Simulation summary

At the LAK level, ZrPd7 (Fm-3m) (at 3 GPa) shows a mean density of states in a window of roughly ±0.2 eV centred on E$_{F}$ of 0.674 states/eV per atom.

According to TM, tetragonal Ca$_{3}$In$_{2}$O$_{6}$ (I4/mmm) (cell parameters taken from Sr$_{3}$In$_{2}$O$_{6}$) has a median of the energy distribution of optical transitions of 6.338 eV.

According to PBEsol, Ga6Al2P5Sb3 (R3m) has a formation energy from the elements of -0.22 eV/atom.

At the GFN1-xTB (tight binding) level, SnGe2Si2 (Imm2) (+3% uniaxial strain along [100]) shows a mean atomic volume of 25.0 A^3/atom.

According to HSE12, rhombohedral AgPdSn$_{6}$ (R-3) has a calculated VBM–CBM gap of 0.00 eV.

According to HSE06, rhombohedral Ca$_{4}$In$_{3}$Mg (R-3m) has a formation energy from the elements of -0.41 eV/atom.

According to HSE06+D3, orthorhombic CF$_{4}$ (Cmc2$_{1}$) has an electron effective mass of 0.68 m_0.

According to MACE-MPA-0 (machine-learned potential), tetragonal AlPd$_{9}$Sn$_{2}$ (P4/mmm) has a mean atomic volume of 16.2 A^3/atom.

According to rVV10, orthorhombic ClF$_{3}$Sn (Cmcm) (at 3 GPa) has a mean atomic volume of 16.5 A^3/atom.

At the MEAM (force field) level, orthorhombic Co$_{5}$Fe$_{3}$ (Cmmm) (remark: without LO-TO splitting) shows a maximum zone-center phonon frequency (no LO-TO splitting) of 312 cm⁻¹.

At the LDA level, monoclinic Al$_{5}$Cu$_{3}$IrNi (Cm) shows a calculated VBM–CBM gap of 0.00 eV.

At the RPA@r²SCAN level, orthorhombic ReV (Imma) shows a formation energy from the elements of -0.34 eV/atom.

According to PBEsol, ScTa2Al4 (I4/mmm) has a formation energy from the elements of -0.34 eV/atom.

At the PET-OMat-S+D3(BJ) (machine-learned potential) level, monoclinic Al$_{3}$BGaP$_{5}$ (Cm) (uniaxially strained by -2% along [001]) shows an elastic strain energy of 2.419 meV/atom and a σ (uniaxial, tension positive) of -2.102 GPa.

According to r2SCAN, orthorhombic ordered Sc$_{3}$Hf$_{0.5}$Zr$_{0.5}$ (Pmm2) has a calculated VBM–CBM gap of 0.00 eV.

According to PBEsol, Al2PAs (I-42d) has a calculated VBM–CBM gap of 1.35 eV.

According to MVS, cubic BiCaO$_{6}$RaSc (F-43m) has an electron effective mass of 0.56 m_0.

At the PBEsol+D3(BJ) level, orthorhombic CdHgMgS$_{3}$ (C222$_{1}$) shows a mean atomic volume of 23.7 A^3/atom.

At the PET-OMat-S (machine-learned potential) level, HfCuSn (P63/mmc) shows a C$_{44}$ of 64.52 GPa, a polycrystalline Poisson's ratio ν (Hill average) of 0.294, a longitudinal wave speed c$_{L}$ in a polycrystal of 4.077 km s⁻¹, a transverse wave speed c$_{T}$ in a polycrystalline solid of 2.204 km s⁻¹ and a Debye characteristic temperature from elastic data of 276.9 K.

According to HSE06, tetragonal TeTl (I4/mcm) (cell parameters taken from TlSe) has a calculated VBM–CBM gap of 0.00 eV.

At the LDA level, monoclinic IrMnO$_{4}$ (P2$_{1}$) shows a mean density of states in a window of roughly ±0.4 eV centred on E$_{F}$ of 0.547 states/eV per atom, a spin polarisation of the electronic states near the Fermi level of 19.34 % and a maximum atom-resolved spin moment of 2.626 μB.

According to r2SCAN, tetragonal CrRh$_{4}$ (I4/m) (-2% isotropic strain within the (001) plane) has a magnetic moment per atom of 0.35 Bohr magnetons per atom.

According to LDA, rhombohedral GaInLi$_{2}$Y$_{4}$ (R-3m) (remark: doubtful: it includes the strain energy of another functional's geometry) has a formation energy from the elements of -0.35 eV/atom.

At the LDA level, tetragonal CdHgSSe (I-4m2) shows a mean atomic volume of 26.4 A^3/atom.